GdNi3O6 (space group C2/m)
functional: r2SCAN+U
remark: the magnetic order is undecided
net moment: 0.00 μB/atom

Ag₂RhHfO₅ (space group P2₁, no. 4)
functional: r2SCAN meta-GGA
remark: the magnetic order is undecided
net moment: 0.03 μB/atom

Al₂RuO₆ (space group Pbcn, no. 60)
functional: r2SCAN meta-GGA
remark: the magnetic order is undecided
net moment: 0.00 μB/atom

Ni₄Pd₃Cu (space group P4/mmm, no. 123)
functional: r2SCAN meta-GGA
remark: the magnetic order is undecided
net moment: 0.47 μB/atom